{"compound": "Sc4TaC4", "space_group": "R-3m", "system": "(0001) surface", "method": "r²SCAN", "surface energy per unit area [J/m2]": 0.68}